Calculated properties

| Formula | Symmetry | Method | Calculated Eg (direct) [eV] |
|---|---|---|---|
| AlB2P2As | I-4m2 | DFT-HSE06 | 1.485 |